DFT results

| Compound | Space group | Case | Functional | Remark | Result |
|---|---|---|---|---|---|
| V2Ru3Zn | P4/mmm, No. 123 | - | r²SCAN | - | average V Bader charge 1.19 e; average Ru Bader charge -0.87 e; average Zn Bader charge 0.25 e |
| PTeCl9 | Ima2, No. 46 | - | r2SCAN+rVV10 | - | electron effective mass along [001] 2.4 m_0; electron effective mass along [100] 5.0 m_0; electron effective mass along the b axis 11 m_0 |
| Sc2MgAu | P4/mmm, No. 123 | - | r²SCAN | - | V_zz(Sc) 0.78 ×10²¹ V/m²; Sc-site field-gradient asymmetry parameter 0.00; unsigned quadrupole coupling constant (QCC) of Sc 4.17 MHz; highest Sc NQR frequency 0.894 MHz; V_zz(Mg) 1.07 ×10²¹ V/m²; Mg-site field-gradient asymmetry parameter 0.00 |
| La2CuGa | Pmmn, No. 59 | - | r²SCAN | - | bulk elastic modulus 43 GPa |
| OsGa3 | P42/mnm | - | r²SCAN | - | mean atomic volume 17.8 A^3/atom |
| Ac2MgNpS6 | P2_1/c, No. 14 | - | r2SCAN+rVV10 | - | V_zz(Mg) 0.62 ×10²¹ V/m²; Mg-site field-gradient asymmetry parameter 0.47; unsigned quadrupole coupling constant (QCC) of Mg 2.97 MHz; highest Mg NQR frequency 0.857 MHz; V_zz(Ac) -16.5 ×10²¹ V/m²; Ac-site field-gradient asymmetry parameter 0.11 |
| Hf2ZnSi | P2_1/m, No. 11 | - | r²SCAN | - | hafnium 5d occupation number per atom 3.3; centre of gravity of the occupied Hf 5d states with respect to the Fermi energy -1.94 eV; zinc 3d occupation number per atom 9.9; centre of gravity of the occupied Zn 3d states with respect to the Fermi energy -7.50 eV; silicon 3p occupation number per atom 3.3; centre of gravity of the occupied Si 3p states with respect to the Fermi energy -3.19 eV |
| RbMgAcCl6 | P-31c, No. 163 | - | r2SCAN+rVV10 | - | average volume of rubidium atoms by Bader partitioning 28.9 Å3; average volume of magnesium atoms by Bader partitioning 5.6 Å3; average volume of actinium atoms by Bader partitioning 25.1 Å3; average volume of chlorine atoms by Bader partitioning 36.8 Å3 |
| Fe2Pt8In | C2/m, No. 12 | - | r²SCAN | - | indium 5p occupation number per atom 2.3; centre of gravity of the occupied In 5p states with respect to the Fermi energy -4.59 eV |
| RhSeBr | P2_1/m, No. 11 | - | r2SCAN+SOC | - | SOC-induced valence-band spin splitting 0.00 meV; valence-band linear Rashba/Dresselhaus spin-splitting coefficient 0.00 eV Å; spin splitting of the conduction band 0.00 meV; conduction-band spin-splitting coefficient α 0.00 eV Å |
| Nb3W(PO4)6 | R3, No. 146 | - | r2SCAN+U | - | local magnetic moment on W 1.48 μ_B |
| Rb2La2CeS6 | C2/m, No. 12 | - | r2SCAN+SOC | - | SOC-induced valence-band spin splitting 0.00 meV; valence-band linear Rashba/Dresselhaus spin-splitting coefficient 0.00 eV Å; spin splitting of the conduction band 0.00 meV; conduction-band spin-splitting coefficient α 0.00 eV Å |
| LaSc5 | Cm | - | r²SCAN | - | average volume of lanthanum atoms by Bader partitioning 36.0 Å3; average volume of scandium atoms by Bader partitioning 24.0 Å3 |
| PtCuAgIn | F-43m, No. 216 | - | r²SCAN | - | real dielectric function ε_1(633 nm) -8.6; optical dielectric constant (imaginary part, 633 nm) 5.3 |
| Au4SnSb | F-43m, No. 216 | - | r²SCAN | - | gold 5d occupation number per atom 9.7; centre of gravity of the occupied Au 5d states with respect to the Fermi energy -4.33 eV; tin 5s occupation number per atom 1.9; centre of gravity of the occupied Sn 5s states with respect to the Fermi energy -6.38 eV; tin 5p occupation number per atom 2.3; centre of gravity of the occupied Sn 5p states with respect to the Fermi energy -3.65 eV |
| YbMoO4Cl | P-1, No. 2 | - | r²SCAN | - | magnetization 0.098 T |
| MgSnGeO5 | C2/c | - | r²SCAN | - | calculated minimum direct energy gap 2.88 eV; bandgap calculated with spin–orbit coupling (SOC) 2.88 eV |
| YRuP | Pnma, No. 62 | - | r²SCAN | - | small-sphere absorption in water over the 400–700 nm range 13 μm²/μm³; small-sphere absorption in water over the 700–1350 nm range 5.3 μm²/μm³ |
| kesterite Ag2ZnSiSe4 | - | - | r²SCAN | - | G-modulus 15.9 GPa; modulus of elasticity in tension 43.7 GPa; Poisson's coefficient ν 0.37; density ρ 5.38 g/cm³; bulk modulus (K) 57.0 GPa; universal elastic anisotropy (A_U) 0.51 |
| ordered CaCu2In0.5Ga1.5 | P-4m2, No. 115 | - | r²SCAN | - | average volume of calcium atoms by Bader partitioning 14.2 Å3; average volume of copper atoms by Bader partitioning 18.2 Å3; average volume of indium atoms by Bader partitioning 22.4 Å3; average volume of gallium atoms by Bader partitioning 19.7 Å3 |
| Sr2MgIr3As4 | P-4m2, No. 115 | Mössbauer signal from 193Ir nuclei | r²SCAN | - | mean isomer shift δ with respect to metallic iridium -0.27 mm/s |
| CsV2S3 | Cmcm, No. 63 | - | r²SCAN | With all its spins parallel, the crystal lies 57 meV per spin above this order in r2SCAN+rVV10, which is far less than in the model. So its spins don't follow the model, and none of these values can be relied on | Weiss constant θ -501 K |
| Eu11Zn6Sb12 | C2/m, No. 12 | - | r2SCAN+rVV10 | - | centre of gravity of the occupied Sb 5s states with respect to the Fermi energy -9.64 eV; antimony 5p occupation number per atom 3.9; centre of gravity of the occupied Sb 5p states with respect to the Fermi energy -2.69 eV |
| ScCu4Ag | F-43m, No. 216 | - | r²SCAN | - | interband imaginary permittivity ε″ at 3 eV 11; interband imaginary permittivity ε″ at 5 eV 6.7 |
| MgGaAlO4 | P4122 | - | r²SCAN | - | gallium 4s occupation number per atom 0.5; mean energy of the filled gallium 4s states measured from the valence band edge -5.17 eV; gallium 4p occupation number per atom 0.8; mean energy of the filled gallium 4p states measured from the valence band edge -3.15 eV; aluminum 3p occupation number per atom 0.6; mean energy of the filled aluminum 3p states measured from the valence band edge -3.15 eV |
| C12H2F8N2 | P21/c | - | r2SCAN+rVV10 | - | average C Bader charge 0.50 e; average H Bader charge 0.16 e; average N Bader charge -0.47 e; average F Bader charge -0.67 e |
| V5NiIr4 | P4/mmm, No. 123 | - | r2SCAN+SOC | - | orbital magnetic moment of nickel with spins along c 0.039 μ_B; orbital magnetic moment of nickel with spins along the a axis 0.024 μ_B |
| HfZr12Zn3 | P4/mmm | - | r²SCAN | - | bandgap calculated with spin–orbit coupling (SOC) 0.00 eV |
| HfZrTiZn | P4mm | - | r²SCAN | - | shortest Ti–Zn bond length 2.74 Å; shortest Zr–Zn bond length 2.95 Å; shortest Hf–Ti bond length 2.98 Å |
| RhPt2Zn | Cmmm | - | r²SCAN | - | shortest Pt–Zn bond length 2.72 Å; shortest Rh–Pt bond length 2.72 Å |
| Hf2ZnSi2 | C2/m, No. 12 | - | r²SCAN | - | unscreened plasma frequency 2.25 eV; root mean square (RMS) electron velocity on the Fermi surface 3.56 ×10⁵ m/s; ρ_0 × λ 41.0 ×10⁻¹⁶ Ω m²; smallest principal plasma frequency 1.99 eV; Drude plasma energy (maximum over directions) 2.42 eV; resistivity–mean free path product along the best axis 37.9 ×10⁻¹⁶ Ω m² |
| La2RuCu3 | Cm, No. 8 | - | r²SCAN | - | second-order elastic constant C46 -2.2 GPa |